a shorted capacitor of wurtzite Al0.67Sc0.33N (0001) between Ti-ended TiN(111) electrodes (8 cation planes thick, ordered alloy with zigzag chains of the rarer cation, rock-salt TiN strained to fit the film, abrupt single-domain model, polarized from bottom to top, with one added H atom in the layer of cation plane 7 from the bottom, one per 55 Å², neutral cell, planes counted from the interface that the polarization points away from) was studied in r2SCAN+rVV10 (remark: not checked against measurements; the electrode is strained by up to 5.6%), where its shift of the local bands in cation layer 1 caused by the defect, measured from the Fermi energy equals -0.04 eV, its shift of the local bands in cation layer 2 caused by the defect, measured from the Fermi energy equals -0.15 eV, its shift of the local bands in cation layer 3 caused by the defect, measured from the Fermi energy equals -0.28 eV, its shift of the local bands in cation layer 4 caused by the defect, measured from the Fermi energy equals -0.42 eV, its shift of the local bands in cation layer 5 caused by the defect, measured from the Fermi energy equals -0.52 eV and its shift of the local bands in cation layer 6 caused by the defect, measured from the Fermi energy equals -0.58 eV.